Ag2VF6 (space group P4_2/mnm) was studied in r²SCAN+U, where its volume equals 15 Å3/atom. Within r²SCAN + spin-orbit coupling, p-type conduction in KAuS (space group Cmcm) is found to have a Seebeck coefficient S at T = 900 K and doping concentration 1e+18 cm⁻³ of 756 μV/K, a Seebeck coefficient S at T = 900 K and doping concentration 1e+19 cm⁻³ of 558 μV/K, a Seebeck coefficient S at T = 900 K and doping concentration 1e+20 cm⁻³ of 362 μV/K and a Seebeck coefficient S at T = 900 K and doping concentration 1e+21 cm⁻³ of 181 μV/K. Within r²SCAN, Ta2O5 (space group C2/m) is found to have an average second-order on-site IFC of Ta atoms of 528 N/m and an average second-order on-site IFC of O atoms of 243 N/m. CoScTe (space group F-43m) was studied in r²SCAN, where its √⟨u²⟩ per Cartesian component for Co at 298 K equals 0.070 Å, its √⟨u²⟩ per Cartesian component for Sc at 298 K equals 0.070 Å and its √⟨u²⟩ per Cartesian component for Te at 298 K equals 0.063 Å.